Simulation summary

crystal, symmetry, case, functional, remark, result
(101̄1)-oriented TiSi₁₅C₁₆ surface, "P3m1, No. 156", -, r2SCAN, may be polar, surface energy per unit area 3.35 J/m²
Li₄Cu₂Te₃, "P3̄m1, No. 164", -, r2SCAN+D4, -, ΔH_f -0.73 eV atom⁻¹
Zr3Sn5O16, Cmmm, -, r2SCAN, -, r2SCAN high-frequency relative permittivity 4.27
Ti₄Si₂N₇, "P3̄m1, No. 164", -, r2SCAN, -, ΔH_f -1.62 eV atom⁻¹
CsAg3Hg2SnAs4Se12, P1, temperature: 300, r2SCAN+rVV10, -, phonon thermal conductivity along the c axis at 300 K from r2SCAN Boltzmann transport calculations 0.24 W m-1 K-1
CaLaAl₄Si₄, "P3̄m1, No. 164", -, r2SCAN, -, ΔH_f -0.41 eV atom⁻¹
ScCoAl₂, "Cmcm, No. 63", -, r2SCAN, -, V/N 15.7 Å3/atom
GePS, "Pnna, No. 52", -, Boltzmann equation in the hybrid HSE06+D3, relaxed again to a c axis 9% shorter than its try's, "ratio of the largest to the smallest principal lattice thermal conductivity at 300 K calculated with the HSE06 hybrid functional 6.5; coherence (tunnelling) conductivity normalised to total κ_L at 300 K (HSE06 + BTE) 2.39 %; mean phonon Γ/ω (HSE06, 300 K) 0.6 %; κ_L along the lowest-κ_L direction (HSE06, 300 K) 1.57 W m-1 K-1; average κ_L at 300 K (HSE06, BTE) 6.98 W m-1 K-1"
MgAl2SiAs4, I-42m, temperature: 300, "Boltzmann equation in PET-MAD, on a structure that the potential relaxed and DFT didn't", -, "direction-averaged lattice thermal conductivity at 300 K from the phonon BTE with a machine-learning interatomic potential 38.10 W m-1 K-1; κ_L along the highest-κ_L direction (BTE, MLIP, 300 K) 38.40 W m-1 K-1; smallest eigenvalue of κ_lat (ML potential, phonon BTE, T = 300 K) 37.50 W m-1 K-1; highest-to-lowest directional ratio of lattice thermal conductivity κ_l at 300 K obtained by solving the BTE with a machine learning potential (MLP) 1.02; average lattice thermal conductivity without isotope scattering at 300 K from the Boltzmann transport equation with a machine-learned interatomic potential 38.39 W m-1 K-1; average fractional linewidth Γ/ω at T = 300 K from the phonon BTE with an ML potential 0.42 %"
GaAlGe2Si4Te2, R3m, -, HSE06, -, calculated minimum direct band gap 1.49 eV
ordered Mg₀.₅Zn₀.₅AlSbTe, "Pm, No. 6", -, r2SCAN, -, V/N 30.3 Å3/atom
NaSrBi, "P6̄2m, No. 189", -, r2SCAN, -, ΔH_f -0.92 eV atom⁻¹
(112̄1)-oriented Rb₂KAg₉Au₆ surface, "P6/mmm, No. 191", -, r2SCAN, -, surface energy per unit area 0.72 J/m²
(101̄0)-oriented V₅MoN₆ surface, "P6̄2m, No. 189", -, r2SCAN, -, surface energy per unit area 3.43 J/m²
ordered Ge₀.₅Si₀.₅, "R3̄m, No. 166", -, HSE06, -, V/N 21.4 Å3/atom
Ga₄GeO₄, "I4̄, No. 82", -, r2SCAN, -, magnetic moment per atom 0.00 μB/atom